DFT results

| compound | symmetry | system | experiment | theory | remark | computed band gap [eV] |
|---|---|---|---|---|---|---|
| intermetallic Au<sub>3</sub>In<sub>4</sub>Sn<sub>2</sub> | P-3m1, no. 164 | +2.25% [0001] uniaxial strain, lateral dimensions fixed | - | PBE | - | 0.0 |
| B20 FeSi | - | - | band gap 0.06 eV (ε, B20) | HSE06 | doubtful: the step to a band edge, which was taken from another method's bands, may not hold here | 1.4 |
| ordered MgS<sub>0.5</sub>Te<sub>0.5</sub> | P3m1, no. 156 | biaxially strained by -1% in the (0001) plane | - | HSEsol | - | 2.3 |
| ThCr2Si2-type Co<sub>2</sub>SrP<sub>2</sub> | - | - | - | TPSS | - | 0.0 |